Calculated properties

* B₆O₇N₅H₁₁ in P2₁, No. 4: the Bethe-Salpeter equation (on r2SCAN's bands) S1 exciton binding energy (BSE) 1.640 eV, singlet–triplet exchange splitting of the lowest exciton 301.8 meV, f_osc (first bright exciton, optimal polarization) 23.0 per nm³, first bright exciton's total oscillator strength 7.66 per nm³, offset above S1 of the lowest singlet exciton that is not optically dark 4 meV, splitting between the lowest singlet and the lowest bright exciton 4 meV